Calculated properties

When K2ZnI4 (potassium zinc iodide) (P2_1, no. 4) is calculated with r²SCAN, the ion-clamped dielectric constant (r²SCAN) is 3.05. We ran r²SCAN on M'-YTaO4 (P2/c) and found that its ion-clamped dielectric constant (r²SCAN) is 4.30. We ran r²SCAN on ordered Ga2Se0.5S2.5 (P1, no. 1) and found that its ion-clamped dielectric constant (r²SCAN) is 5.96. We ran r²SCAN on α-MoO3 and found that its ion-clamped dielectric constant (r²SCAN) is 4.85. As measured, it has an electronic permittivity of 5.31.